PbYCl5 (P63/mmc) / r²SCAN+rVV10 / density: 4.36 g/cm³ / energy above competing phases: 125 meV/atom / cohesive energy: 4.04 eV/atom
Cs3CoS3 (Cmcm, orthorhombic), element: Co / PBEsol+U+V / mean U by linear response: 5.99 eV / mean V to the ligands by linear response: 0.64 eV / d share of the valence-band top by PBEsol+U+V: 5 %